DFT results

| Crystal | Space group | Case | Method | Result |
|---|---|---|---|---|
| RbAlC2O6 | R-3 | - | DFT-r2SCAN | lowest optical phonon at the zone centre (negative if imaginary) 90.41 cm⁻¹; mean electronic relative permittivity 2.468; long-wavelength refractive index (mean over directions) 1.571; birefringence (extraordinary less ordinary index) -0.153 |
| LaPdGa | P-6m2 | - | MACE-MPA-0 (machine-learned potential) | shear modulus (Hill average) 14.55 GPa; Young's modulus (Hill average) 40.67 GPa; elastic constant C11 96.12 GPa; elastic constant C12 81.29 GPa; elastic constant C13 50.67 GPa; elastic constant C33 68.61 GPa |
| MgZn2O3 | I-4m2 | - | TM | volume 11.9 Å³/atom |
| V3W2 | R-3m | - | DFT-HSE06 | formation energy -0.08 eV/atom |
| K3Sc3TeSe5 | Cm | - | DFT-PBEsol | volume 26.3 Å³/atom |
| PtCuAl | Imm2 | - | PET-OMat-S (machine-learned potential) | lowest optical phonon at the zone centre (negative if imaginary) 119.6 cm⁻¹ |
| CaScPt2Ga2 | P-3m1 | - | DFT-PBEsol | formation energy -0.97 eV/atom |
| HfTi2Te6 | P-31m | -3% biaxial strain in the (0001) plane, other dimensions held | r2SCAN+D3(BJ) | lowest optical phonon at the zone centre (negative if imaginary) 76.04 cm⁻¹ |
| Li5InO4 | P2/m | - | evGW0@r2SCAN | calculated smallest direct gap 6.202 eV |
| Ag8Ga | I4/mmm | - | SG4 | density of states within about 0.2 eV of the Fermi level 0.278 states/eV per atom |
| BaPt2Cu2 | I4/mmm | - | DFT-PBEsol | bulk modulus 105 GPa |
| AlIn5P6 | P-31m | - | DFT-r2SCAN | formation energy -0.07 eV/atom |
| SrCd4 | I4/mmm | on the lattice of SrIn4 | rev-vdW-DF2 | density of states within about 0.2 eV of the Fermi level 0.609 states/eV per atom |
| B6AsP3Sb2 | P1 | - | DFT-r2SCAN | formation energy -0.08 eV/atom |
| BaZrPt | P4/nmm | - | MACE-MPA-0 (machine-learned potential) | bulk modulus 38 GPa |
| Cd5SSeTe3 | R3m | +1.6% uniaxial strain along [0001] | DFT-r2SCAN | volume 32.1 Å³/atom |